| Compound | Space group | System | Theory | Na–host binding energy for a single guest atom [eV] | Intercalation voltage for one added Na atom [V] | Change in cell volume induced by one extra sodium atom [Å^3] | net cell magnetic moment change ΔM for one added Na atom [μ_B] |
|---|---|---|---|---|---|---|---|
| Na4CaMoO6 | Fddd, #70 | Na_i center | r²SCAN | -1.02 | -1.02 | 21.6 | 1 |
| spinel Na2MoO4 | - | Na_i center | r²SCAN | -0.47 | -0.47 | 52.2 | 1 |